DFT results

r²SCAN+U predicts that Cu₂Ta₂Nb₂O₁₁ (copper tantalum niobium oxide) [C2/c, monoclinic] has a theoretical density of 6.72 g/cm³ and an energy above the convex hull of competing phases of 25 meV/atom.
DFT-r2SCAN gives Cu₃NbTe₂S₂ [Cmm2, orthorhombic] a theoretical density of 5.33 g/cm³, an energy above the convex hull of competing phases of 15 meV/atom and an E_coh of 4.11 eV/atom.
DFT-r2SCAN gives BeSiS₃ [P4₂/mnm, tetragonal] a theoretical density of 2.34 g/cm³ and an E_coh of 4.38 eV/atom.
r²SCAN+rVV10 gives LiZr₂Rh₂AgSn₂ [R3m, rhombohedral] a theoretical density of 8.89 g/cm³ and an E_coh of 5.07 eV/atom.